Within HSE, Co3GeAl2 (No. 123) is found to have an E_form of -0.33 eV/atom.
Within GGA-PBEsol, BaAu2O2 (I41/amd) is found to have an E_form of -1.15 eV/atom.
As2OSe2 (P21) was studied in r2SCAN+D4 (remark: doubtful: it includes the strain energy of another functional's geometry), where its E_form equals -0.49 eV/atom.
Tl2PdCl3Br (No. 38) was studied in rVV10, where its E_form equals -0.93 eV/atom.